formula, space group, system, functional, remark, result
CH₃CCH₂* → CH₃CCH* + H* on the Al-terminated Ni₂Al₃(101̄1) surface, -, -, harmonic transition-state theory on rev-vdW-DF2, this method missed its lab check on barriers, log10 k_fwd (s⁻¹) at 200 °C 8.3; log10 k_fwd (s⁻¹) at 300 °C 9.1; log10 k_fwd (s⁻¹) at 400 °C 9.8; log10 of the backward rate constant in site⁻¹ s⁻¹ at 300 °C and unit coverages 4.8
gas-phase ion-pair formation e⁻ + AlMe2(iPr-amd) → AlMe(iPr-amd)⁺ + CH3⁻ + e⁻, -, "iPr-amd: N,N'-diisopropylacetamidinato", ωB97M-V//ωB97X-D3(BJ), not checked against measurements, thermodynamic energy threshold E_thr at 0 K 8.37 eV
hydroxylated α-quartz SiO₂(0001) (9.7 geminal silanols/nm²), -, "etch step (*O)SiF3 + CH2F2(g) → *OCH2F + SiF4(g) (CH2F2 breaking the last Si-O back bond; once the site has reacted with 1 HF), computational cell spanning 1.44 nm² in the surface plane", r2SCAN+rVV10, -, "change in supercell dipole along the outward surface normal, from the pre-reaction surface to the post-reaction surface free of gaseous products 0.16 e Å"
C, Fd3̄m, "substitutional molybdenum atom, charge 0, spin 1, about Td symmetry, nucleus: C with 4 C at 1.54 Å, 3.57 Å from the atom with the most spin, mean of 6 alike", r2SCAN on HSE06 geometries, in a test radical the isotropic part was over 25% off the all-electron value, "isotropic ¹³C hyperfine coupling constant 0.02 MHz; dipolar part of the ¹³C hyperfine interaction, (A∥ − A_iso)/2 0.45 MHz"
amorphous In-Zn oxide (In:Zn = 1:1), -, "O atom (neighbours In at 2.08 Å (which has 5 O), In at 2.12 Å (6 O), In at 2.12 Å (6 O)), defect-free, quenched sample 5, 1 eV broadening, energy scale calibrated to ZnO's measured peak", r2SCAN with half a core hole, not checked against measurements; a learned potential made the glass, O K-edge absorption cross section at the 1st of 2 peaks 1.29 Mb; σ_abs at O K-edge peak 2 of 2 1.06 Mb
bare GaP(110), -, "etch step COF2(g) → COF (on 1 P) + F (on 1 Ga) (COF2 breaking its C-F bond), 1.25 nm² cell", RPBE//r2SCAN+rVV10, not checked against measurements; the path starts from an adduct; the saddle covers only a later part of the step; the saddle covers only part of the step, barrier height for the reverse reaction 0.75 eV
neutral Si–O bond hydrolysis in Si(OSiH₃)F₂–OSiH₃ (SiO₂ cluster model) in water, -, "no further explicit waters, etchant at 1 mol/L, direct path with no adduct", r2SCAN-D4/SMD//B3LYP-D4, this method missed its lab check; the change with temperature is unreliable, log10 of the pseudo-first-order Eyring rate constant per bond in s⁻¹ at 80 °C in pure water -5.4; log10 of the pseudo-first-order Eyring rate constant per bond in s⁻¹ at 160 °C in pure water -3.0
hydroxylated α-Al₂O₃(0001) with 15.3 bridging OH per nm², -, "reaction O-H* + In(acac)3 → O-In(acac)2* + Hacac (first ligand exchange), calculated in a cell of 1.37 square nanometers", r2SCAN+rVV10, -, ZPE correction to E_ads (before reaction) 0.00 eV; zero-point energy correction to the reaction energy (separated reactants to separated products) 0.01 eV
reaction Cu(Cp)* → Cu* + (Cp)* on Al/Cu-terminated θ-CuAl2(101), -, -, r2SCAN+rVV10//rev-vdW-DF2, this method puts whole depositions too far uphill, reaction energy with each species adsorbed separately 0.15 eV
"NH₂/NH-terminated amorphous Si₃N₄ (4.3 NH₂/nm², 4.3 NH/nm²)", -, "band of the Si-N stretch of NH bonded to two Si (mixed with the rock of NH2 bonded to Si; bend of NH bonded to two Si; one mode per cell), cell covering 1.2 square nanometres", r2SCAN+rVV10, "one small patch, and a learned potential made the glass; less sure, as it couples to atoms that were held", relative weight of the specified vibration in the band 35 %
"wurtzite GaN alloyed with Ca and Zr at 16.7% and 16.7% of the cation sites, respectively", -, "(0001) film, equibiaxial strain -2%, one SQS realization, cell contents Ga₃₂Ca₈Zr₈N₄₈", r2SCAN+rVV10, this method missed its lab check, "ordinary component of the high-frequency dielectric tensor, E ⊥ c 5.91; optical dielectric constant along the c-axis 6.08"
"Si(100)-(2×1), with one H on each dimer atom", -, "O atom (in Cl2OV; bonded to V) of the adsorbed product of the step Si-H* + VOCl3 → Si-VOCl2* + HCl, coverage 0.85 per nm²", HSE06 ΔSCF on r2SCAN+rVV10 geometries, "its lab check passed, but had no case like this; the product may have lower forms; less sure, as electrons probably drifted into a level that the hole pulls down", "O 1s binding energy (referenced to the vacuum level of the adsorbate-free surface, calibrated to one measured line) 535.40 eV"
Ru(Me-amd)2(CO)2 adsorbed on Ru(0001) precovered with 5.7 NH per nm², -, "1.59 nm² cell, Me-amd: N,N'-dimethylacetamidinate", rev-vdW-DF2, -, maximum Ru-N bond length within the adsorbate 2.20 Å; maximum Ru-C bond length within the adsorbate 2.11 Å; maximum C-O bond length within the adsorbate 1.20 Å
AlN, P6₃mc, "ordered alloy with Y substituting for 1 of 4 Al atoms, hexagonal wurtzite, P3m1-symmetric Al₃YN₄ cell with no net charge, containing pure Y (0001) atomic layers", PBEsol, "a plane has slipped, so the cell is no longer wurtzite", average lattice parameter a referred to the host unit cell 3.207 Å; average c-axis length normalized to the host unit cell 5.258 Å
Ir(111) with a quarter monolayer of O adsorbed at fcc hollows in a (2×2) pattern, -, "N atom (in C3H9AlN; bonded to 3 C and Al) of reacted AlH3(NMe3) (split into C3H11AlN (on Ir and O) and H (on Ir)), surface coverage 0.98 nm⁻²", r2SCAN ΔSCF on r2SCAN+rVV10 geometries, not checked against measurements; other products may be lower; the hole is probably overscreened in this small cell, "core-level N 1s binding-energy shift (relative to N bonded to 3 C and Al in gaseous AlH3(NMe3), after adding the adsorbate-free surface's work function) 0.74 eV; final-state (screening) part of the N 1s shift (relative to N bonded to 3 C and Al in gaseous AlH3(NMe3), after adding the adsorbate-free surface's work function) -1.60 eV"
α-phase AlF₃(112̄0), -, "ligand transfer F* + Hacac → acac* + HF, which hands acac to a top Al atom (originally bonded to 5 F), simulation cell with a 1.39 nm² cross-section parallel to the surface", ωB97M-V//r2SCAN+rVV10, not checked against measurements; the product has a lower form, "E_rxn, isolated reactants to isolated products -0.97 eV; desorption energy of the gaseous reaction product 1.48 eV"
wurtzite (B4) ZnO with a bare (101̄0) surface, -, "Al atom (in C2H6Al; bonded to 2 C, and to 2 O of the surface) of the adsorbed product of the step AlMe3 → AlMe2* + Me*, surface coverage 0.75 nm⁻²", PBEsol ΔSCF on r2SCAN+rVV10 geometries, "its lab check passed, but had no case like this; its calibration, in a metal, may not carry over; the product may have lower forms", "Al 2p3/2 binding energy (referenced to the vacuum level of the adsorbate-free surface, calibrated to one measured line) 78.48 eV"
COOH adsorbed on Mo(110) precovered with 2.3 acac per nm², -, "1.75 nm² cell, acac: acetylacetonate", rev-vdW-DF2, this method missed its lab check on clean surfaces; the layer has a lower arrangement that the search missed; the clean surface's cell may differ in width, change in adsorption energy relative to the clean surface (positive = weaker binding) 0.38 eV
cluster of 2 Mn atoms on freestanding single-layer MoS₂ with one S vacancy per 16 top-layer S sites, -, without surface reaction, PBEsol, "the same calculation in r2SCAN+rVV10 missed its lab check; only one of the forms has an atom in the vacancy; the heaped form may be barely stable, or a saddle; its magnetic state differs between methods; the flat form isn't level", energy of the heaped or upright form relative to the flat-lying form 2.44 eV
HfC, Fm3̄m, [111] tensile deformation with full transverse and shear relaxation, r2SCAN, -, "lowest phonon frequency at 12.5% tensile strain (small-supercell wavevectors, translational modes excluded, negative if imaginary) 1.87 THz; lowest phonon frequency at 15% tensile strain (small-supercell wavevectors, translational modes excluded, negative if imaginary) 1.07 THz"
F-43m GaSb host with tellurium incorporated at 1.56% of the antimony lattice positions (2.7×10²⁰ cm⁻³), -, "periodically arranged neutral impurities, cell dimensions from r2SCAN+rVV10 for the undoped crystal, no spin-orbit interaction", TASK on r2SCAN geometries, the same calculation in HSE06 missed its lab check; the sampled k-points may miss some valleys, "blue shift of the absorption edge of the undoped host at the same electron concentration in jellium 0.459 eV; electron optical effective mass (undoped host, same electron concentration, jellium background) 0.159 m0; unscreened plasma frequency of the undoped host with the same number of electrons in a jellium background 1.54 eV"
solid Sc(C13H28N3)3 (C13H28N3 has SMILES CC(C)N=C([N-]C(C)C)N(C(C)C)C(C)C), -, "molecular crystal, space group P21/c, Z = 4 in the primitive cell, hypothetical structure based on the Ce analogue", rev-vdW-DF2, this method missed its lab check on differences between like compounds; this functional's sublimation energies depend on the pseudopotentials, "sublimation energy at 0 K without ZPE 178.0 kJ/mol; latent heat of sublimation at 298 K, estimated by subtracting 2RT from the static energy 173.1 kJ/mol; intermolecular cohesive energy (molecules fixed in their crystal conformation) 186.1 kJ/mol; energy change on relaxing an isolated molecule from its crystal geometry -8.1 kJ/mol"
OsSi, Pm3̄m, "freestanding 1.52-nm-diameter nanowire oriented along the [100] direction, modeled as a periodic Os₂₁Si₂₁ cell of 42 atoms", r2SCAN, -, density of states at the Fermi level 0.402 states/(eV atom)
wurtzite GaN, P63mc, "Cd on Ga's site next to interstitial Be, in its lowest form at each charge", HSE06, not checked against measurements, "Ω_rel for q = +1 with E_F at the valence-band maximum 14.3 Å3; Ω_rel for q = +1 with E_F at the conduction-band minimum 20.4 Å3; change in formation energy per unit tensile biaxial strain in the (001) plane for charge state +1 with the Fermi level at the valence band maximum -247 meV/%; minimum ∂E_form/∂ε over orientations, uniaxial tension along [100] with lateral relaxation, charge state +1, Fermi level at E_v -95 meV/%; maximum strain derivative of the defect formation energy over orientations, uniaxial tension along [100], charge state +1, Fermi level at the VBM -62 meV/%"